When an N atom (in C10H24MoN3; bonded to C and Mo; one of 2 alike) of the adsorbed product of the step N-H* + Mo(NtBu)2(NMe2)2 → N-Mo(NtBu)2(NMe2)* + HNMe2 on β-Si₃N₄(0001) slab terminated by 6.0 NH₂ and 6.0 NH per square nanometer of surface (at a coverage of 0.67/nm²) is calculated with r2SCAN ΔSCF on r2SCAN+rVV10 geometries (remark: its lab check passed, but had no case like this; the product may have lower forms), the N 1s binding energy (referenced to the vacuum level of the adsorbate-free surface, calibrated to one measured line) is 401.30 eV, the N 1s chemical shift referenced to the substrate's own N 1s line is 0.88 eV, the initial-state part of BE(N 1s) − BE(substrate N 1s) is 1.48 eV and the N 1s final-state shift vs. the substrate line is -0.60 eV.